| Compound | Space group | System | Functional | Remark | Result | experiment |
|---|---|---|---|---|---|---|
| Ta3SbSe10 | P4mm | - | PBE | - | volume 44.4 Å^3/atom | - |
| Li2GeWO6 | R-3 | - | LDA | - | volume 9.4 Å^3/atom | - |
| NbSiAs | P4/nmm | - | PBE | without LO-TO splitting | highest optical phonon frequency at Γ 405 cm⁻¹ | - |
| Sc5Ni4Ge2Si4 | Immm | - | PBE | - | formation energy -0.82 eV per atom | - |
| IrNi3Ge4 | P21/m | - | PBE | - | average nearest-neighbor distance at the 10-coordinate Ir site 2.652 Å | - |
| Hf2ZrS6 | P-3m1 | +1.5% axial strain in the [1-100] direction | PBE+D3(BJ) | - | minimum optical phonon frequency ω_min at the Γ point (imaginary modes negative) 21.56 cm⁻¹; mean clamped-ion dielectric constant 9.221; directionally averaged long-wavelength refractive index 3.037 | - |
| La3BiAl2O9 | P4/mmm | - | LAK | doubtful | DOS near E_F (about ±0.4 eV) 0.215 states/eV per atom | - |
| Fe3PtNi8 | Pmmm | (100) in-plane biaxial strain of +1.5% | PBEsol | - | DOS near E_F (about ±0.4 eV) 0.920 states/eV per atom; spin polarization near the Fermi level -55.36 %; largest local spin magnetic moment μ_spin 2.907 μ_B; strain energy 4.141 meV/atom; average in-plane stress (tensile positive) 3.950 GPa | - |
| Ge4SSe2Te | Pm | -2.25% uniaxial strain along [010] | rev-vdW-DF2 | - | cell length a 4.568 Å; cell length b 3.831 Å; cell parameter along the c axis 10.99 Å; density 5.250 g/cm3; average distance from each atom to its closest neighbor 2.561 Å; shortest S nearest-neighbour distance 2.445 Å | - |
| Ir | - | - | CHGNet 0.3.0 (machine-learned potential) | - | bulk modulus B 351 GPa | bulk modulus = 355 GPa (fcc, 300 K) |
| Sc4In3YN8 | Pm | +1.6% equibiaxial strain in (001), other strain components zero | HSE06 | - | calculated E_g 2.10 eV | - |
| Co3Ni4Cu | P4mm | - | EAM (force field) | - | minimum optical phonon frequency ω_min at the Γ point (imaginary modes negative) 79.14 cm⁻¹ | - |